DFT results

r2SCAN gives MgCuZn (Imma) a density of 5.72 g/cm³, a cohesive energy of 2.57 eV/atom and a states at Fermi level of 0.23 per eV per atom.